formula, symmetry, method, remark, mixing energy relative to MgZnSSe and SnZnSSe in the P3m1 structure [meV atom⁻¹]
Mg₂SnZn₃S₃Se₃, P31m, GGA-PBE, doubtful: the cell and its end members may not have kept one structure, 54.35